| Crystal | Space group | Method | Result |
|---|---|---|---|
| AgGaSnSe$_4$ | I-4, no. 82 | r2SCAN with spin–orbit coupling | split-off energy Δ$_{so}$ 0.28 eV; spin splitting ΔE$_{VB}$ 0.00 meV; CB spin splitting 0.00 meV; conduction band spin splitting parameter α$_c$ 0.11 eV Å |
| KLiBeH4 | P21/m | DFT-r2SCAN | volume per atom 11.2 Å3/atom |
| Ba3S4Br2 | C2/c | r2SCAN+rVV10 | effective mass of electrons 1.10 m₀ |
| IrIn$_6$Sb$_2$ | P-62m, no. 189 | r2SCAN+rVV10 | absorption cross section per unit volume of a small sphere in water from 400 to 700 nm 12 μm²/μm³; absorption cross section per unit volume of a small sphere in water from 700 to 1350 nm 3.3 μm²/μm³ |
| Sc$_6$RuAs$_2$ | P-62m, no. 189 | DFT-r2SCAN | CIELAB lightness 67; CIELAB a* 7; CIELAB b* -4; chroma C* 8 |
| SrTi(PO$_4$)$_2$ | C2/m, no. 12 | DFT-r2SCAN | average Bader volume per Sr atom 17.8 Å³; average Bader volume per Ti atom 6.7 Å³; average Bader volume per P atom 2.8 Å³; average Bader volume per O atom 15.5 Å³ |
| In$_5$Se$_5$Cl | P2$_1$/m, no. 11 | r2SCAN+rVV10 | minimum In–Se interatomic distance 2.63 Å; minimum In–Cl interatomic distance 2.91 Å |
| TiMnPtAl | F-43m, no. 216 | DFT-r2SCAN | shear modulus 121 GPa; Young's modulus 305 GPa; Poisson ratio (ν) 0.26; calculated density 9.92 g/cc; bulk modulus (K) 208 GPa; universal anisotropy factor A$_U$ 0.01 |
| Ca$_2$HgO$_2$Cl$_2$ | C2/m, no. 12 | r2SCAN shifted to the HSE06 gap | lowest photon energy with direct absorption coefficient α$_{dir}$ ≥ 1 μm⁻¹ 5.32 eV; theoretical absorption onset relative to the band gap 0.38 eV; lowest photon energy with direct absorption coefficient α$_{dir}$ ≥ 10 μm⁻¹ 5.77 eV; α$_{dir}$(589 nm) 0.00 per μm; limiting efficiency of a 0.5-micrometre-thick solar cell based on the direct absorption spectrum 0.0 % |
| Ca4Pt3 | R-3m | DFT-r2SCAN | ρλ along the worst axis 29.1 ×10⁻¹⁶ Ω m² |
| TlCoGaF$_6$ | C2, no. 5 | r2SCAN+U shifted to the HSE06 gap | lowest photon energy with direct absorption coefficient α$_{dir}$ ≥ 1 μm⁻¹ 5.97 eV; theoretical absorption onset relative to the band gap 0.86 eV; lowest photon energy with direct absorption coefficient α$_{dir}$ ≥ 10 μm⁻¹ 6.68 eV; α$_{dir}$(589 nm) 0.00 per μm; limiting efficiency of a 0.5-micrometre-thick solar cell based on the direct absorption spectrum 0.0 % |
| HfZr5In4 | P4/mmm | DFT-r2SCAN | stiffness matrix element C$_{11}$ 178 GPa; stiffness matrix element C$_{12}$ 47.8 GPa; stiffness matrix element C$_{13}$ 78.0 GPa; stiffness matrix element C$_{33}$ 141 GPa; stiffness matrix element C$_{44}$ 81.8 GPa; stiffness matrix element C$_{66}$ 27.3 GPa |
| Sc$_4$SnC$_2$As | P-6m2, no. 187 | DFT-r2SCAN | absorption cross section per unit volume of a small sphere in water from 400 to 700 nm 20 μm²/μm³; absorption cross section per unit volume of a small sphere in water from 700 to 1350 nm 6.1 μm²/μm³ |
| AgBi$_2$Se$_3$Cl | P2$_1$/m, no. 11 | r2SCAN shifted to the HSE06 gap with spin–orbit coupling | theoretical absorption onset relative to the band gap 0.24 eV; lowest photon energy with direct absorption coefficient α$_{dir}$ ≥ 10 μm⁻¹ 1.52 eV; α$_{dir}$(589 nm) 34 per μm; limiting efficiency of a 0.5-micrometre-thick solar cell based on the direct absorption spectrum 23.0 % |
| Mn2MoAl | Fm-3m | DFT-r2SCAN | bulk modulus 132 GPa |
| MgTiF$_6$ | R-3, no. 148 | DFT-r2SCAN | energy separation ΔE to the next valence band 0.00 eV |
| Sc$_5$Fe$_2$Au | I4/mcm, no. 140 | DFT-r2SCAN | Sc 3d partial density of states at the Fermi level per eV per Sc atom 0.68; Fe 3d partial density of states at the Fermi level per eV per Fe atom 0.41; Au 5d partial density of states at the Fermi level per eV per Au atom 0.036 |
| Ni9ZnSi2 | P4/mmm | DFT-r2SCAN | d ln M/d ln V 1.29; bulk modulus (K) 221 GPa |
| FeRh$_4$Pt | P4/mmm, no. 123 | DFT-r2SCAN | bulk modulus 253 GPa |
| La$_2$Ni$_3$AlGe$_4$ | P-4m2, no. 115 | DFT-r2SCAN | occupation n_3p per Al atom 2.1; band center ε_3p − E$_F$ of occupied Al states -4.47 eV; occupation n_4s per Ge atom 1.3; band center ε_4s − E$_F$ of occupied Ge states -8.94 eV; occupation n_4p per Ge atom 3.0; band center ε_4p − E$_F$ of occupied Ge states -3.30 eV |
| Zn$_2$Ga$_3$Al$_4$ | C2/m, no. 12 | DFT-r2SCAN | position of the reflectivity dip 740 nm; reflectance at the dip 86 % |
| Cs$_3$WF$_6$ | P4/mnc, no. 128 | r2SCAN+U shifted to the HSE06 gap | long-wavelength index of refraction 1.57; high-frequency dielectric constant ε$_∞$ 2.46; RI at 589 nm 1.58; Δn (long-wavelength limit) 0.005; birefringence at a wavelength of 589 nm 0.005; lowest photon energy with direct absorption coefficient α$_{dir}$ ≥ 1 μm⁻¹ 4.70 eV |
| RbCo$_5$S$_8$ | C2/m, no. 12 | r2SCAN with spin–orbit coupling | r2SCAN+SOC band gap 0.47 eV |
| EuPaI$_6$ | C2/c, no. 15 | r2SCAN+rVV10 | hull distance 0.0 meV per atom; cohesive energy E$_c$ 3.66 eV per atom; calculated density 5.22 g/cc; DFT+SOC formation energy -1.398 eV per atom |